Calculated properties

Q: What does optB88-vdW//rev-vdW-DF2 give for the reaction CH2CHCHCH2* → CH2CHCHCH* + H* on Mo(110) (remark: not checked against measurements)?
A: The ΔE_rxn (species adsorbed separately) is -0.40 eV.

Q: What does HSE06-D3(BJ)//r2SCAN+rVV10 give for the reaction O-Hf(C5H5)(NMe2)2* + OH → O-Hf(C5H5)(NMe2)(NMeCH2)* + H2O (hydrogen abstraction by a radical; following O-H* + HfCp(NMe2)3 → O-Hf(C5H5)(NMe2)2* + HNMe2; the grafted Hf is bonded to one O of the surface) on silanol-terminated SiO2(101) in the α-cristobalite structure, αOH = 4.9 OH/nm² (single silanols only) (1.63 nm² simulation cell) (remark: not checked against measurements)?
A: The overall reaction energy, from separated reactants to separated products is -1.19 eV and the best-site reaction energy including product desorption, from separated reactants to separated products (best of the sites found) is -1.24 eV.

Q: What does RPBE//rev-vdW-DF2 give for the reaction Ru(cyclo[C(C(CH3)2)CHCHC(CH3)CHCH])* → Ru* + cyclo[C(C(CH3)2)CHCHC(CH3)CHCH]* on Ru(0001) (remark: this method puts whole depositions too far uphill)?
A: The ΔE_rxn (species adsorbed separately) is -0.35 eV.

Q: What does rev-vdW-DF2 give for the decomposition of adsorbed Cu(acac)2 to adsorbed Cu(CH3C(O)CHC(CH2)O)(acac) and adsorbed atomic hydrogen on Cu(111) (acac: acetylacetonate) (remark: this method puts whole depositions too far uphill)?
A: The ΔE_rxn (species adsorbed separately) is 0.16 eV.